First-principles data

crystal, space group, method, result
Sr2P2TeO9, No. 2, r²SCAN, mean on site force constant (Sr) 97 N/m; mean on site force constant (P) 1008 N/m; mean on site force constant (Te) 389 N/m; mean on site force constant (O) 310 N/m
InGaCrF6, No. 5, r²SCAN+U, mean on site force constant (In) 27 N/m; mean on site force constant (Ga) 355 N/m; mean on site force constant (Cr) 222 N/m; mean on site force constant (F) 114 N/m
CuPt-ordered In2AsP, R3m, r²SCAN+rVV10, mean on site force constant (In) 137 N/m; mean on site force constant (As) 162 N/m; mean on site force constant (P) 157 N/m
BiAsS3, No. 62, r²SCAN+rVV10, mean on site force constant (Bi) 99 N/m; mean on site force constant (As) 107 N/m; mean on site force constant (S) 90 N/m
NaBa3TaO6, No. 167, r²SCAN, mean on site force constant (Na) 63 N/m; mean on site force constant (Ba) 109 N/m; mean on site force constant (Ta) 450 N/m; mean on site force constant (O) 142 N/m
orthorhombic YFeO3, Pnma, r²SCAN+U, mean on site force constant (Y) 214 N/m; mean on site force constant (Fe) 254 N/m; mean on site force constant (O) 178 N/m
CsCl-type CsBr, -, r²SCAN+rVV10, mean on site force constant (Cs) 27 N/m; mean on site force constant (Br) 28 N/m
FeP2O7, No. 11, r²SCAN+U, mean on site force constant (Fe) 160 N/m; mean on site force constant (P) 787 N/m; mean on site force constant (O) 337 N/m
MgPtF6, R-3, r²SCAN, mean on site force constant (Mg) 172 N/m; mean on site force constant (Pt) 864 N/m; mean on site force constant (F) 171 N/m
AuVS2, No. 194, r²SCAN, mean on site force constant (Au) 107 N/m; mean on site force constant (V) 278 N/m; mean on site force constant (S) 223 N/m
AgCu2TaS4, No. 111, r²SCAN, mean on site force constant (Ag) 54 N/m; mean on site force constant (Cu) 79 N/m; mean on site force constant (Ta) 428 N/m; mean on site force constant (S) 159 N/m
Ag2CdO4, No. 88, r²SCAN, mean on site force constant (Ag) 400 N/m; mean on site force constant (Cd) 93 N/m; mean on site force constant (O) 192 N/m
LaCu2O4, No. 88, r²SCAN, mean on site force constant (La) 179 N/m; mean on site force constant (Cu) 297 N/m; mean on site force constant (O) 178 N/m
MgNH, P6/m, r²SCAN, mean on site force constant (Mg) 180 N/m; mean on site force constant (N) 371 N/m; mean on site force constant (H) 232 N/m
LiGaBr4, No. 14, r²SCAN+rVV10, mean on site force constant (Li) 20 N/m; mean on site force constant (Ga) 197 N/m; mean on site force constant (Br) 77 N/m
LaI3, Cmcm, r²SCAN+rVV10, mean on site force constant (La) 95 N/m; mean on site force constant (I) 55 N/m
KRh2As2, No. 139, r²SCAN, mean on site force constant (K) 28 N/m; mean on site force constant (Rh) 217 N/m; mean on site force constant (As) 167 N/m
LiDyS2, R-3m, r²SCAN, mean on site force constant (Li) 16 N/m; mean on site force constant (Dy) 150 N/m; mean on site force constant (S) 104 N/m
Eu(SCN)2, C2/c, r²SCAN, mean on site force constant (Eu) 81 N/m; mean on site force constant (C) 740 N/m; mean on site force constant (N) 565 N/m; mean on site force constant (S) 228 N/m
α-SrSi2, -, r²SCAN, mean on site force constant (Sr) 61 N/m; mean on site force constant (Si) 132 N/m
LaIrGe, I41md, r²SCAN, mean on site force constant (La) 75 N/m; mean on site force constant (Ir) 131 N/m; mean on site force constant (Ge) 154 N/m
Mg2CoF6, R3, r²SCAN+U, mean on site force constant (Mg) 198 N/m; mean on site force constant (Co) 214 N/m; mean on site force constant (F) 122 N/m
CuInTeS, No. 9, r²SCAN+rVV10, mean on site force constant (Cu) 63 N/m; mean on site force constant (In) 130 N/m; mean on site force constant (Te) 126 N/m; mean on site force constant (S) 137 N/m
CaFe3O(PO4)3, P21/m, r²SCAN+U, mean on site force constant (Ca) 99 N/m; mean on site force constant (Fe) 269 N/m; mean on site force constant (P) 1000 N/m; mean on site force constant (O) 336 N/m
NiAu2GeO4, P2/m, r²SCAN+U, mean on site force constant (Ni) 229 N/m; mean on site force constant (Au) 176 N/m; mean on site force constant (Ge) 368 N/m; mean on site force constant (O) 236 N/m
Mg2(SeO3)F2, No. 62, r²SCAN, mean on site force constant (Mg) 167 N/m; mean on site force constant (Se) 586 N/m; mean on site force constant (O) 254 N/m; mean on site force constant (F) 116 N/m
Ti8ON4, No. 115, r²SCAN, mean on site force constant (Ti) 209 N/m; mean on site force constant (O) 197 N/m; mean on site force constant (N) 253 N/m
PbBiO2Cl, Cmcm, r²SCAN, mean on site force constant (Pb) 105 N/m; mean on site force constant (Bi) 218 N/m; mean on site force constant (O) 139 N/m; mean on site force constant (Cl) 27 N/m
ordered TiGe0.75Si0.25, No. 11, r²SCAN, mean on site force constant (Ti) 167 N/m; mean on site force constant (Ge) 183 N/m; mean on site force constant (Si) 187 N/m
kawazulite (Bi2Te2Se), -, r²SCAN+rVV10, mean on site force constant (Bi) 79 N/m; mean on site force constant (Te) 78 N/m; mean on site force constant (Se) 58 N/m
Zr5Ga2C3, No. 166, r²SCAN, mean on site force constant (Zr) 244 N/m; mean on site force constant (Ga) 68 N/m; mean on site force constant (C) 209 N/m
ZnSiAs2, No. 160, r²SCAN, mean on site force constant (Zn) 127 N/m; mean on site force constant (Si) 170 N/m; mean on site force constant (As) 168 N/m